{"formula": "Pr4O4Se3", "sg": "Amm2", "xc": "DFT-r2SCAN", "distance between the nearest praseodymium and oxygen atoms [Å]": 2.33, "nearest-neighbour Se–Se distance [Å]": 2.48}
{"formula": "WRu3", "sg": "P-6m2", "case": "at T = 600 K", "xc": "DFT-r2SCAN", "median speed of the phonons responsible for heat conduction along the easiest heat-flow direction [km/s]": 1.7, "median relaxation time of heat-carrying phonons along the highest-κ direction [ps]": 5.8}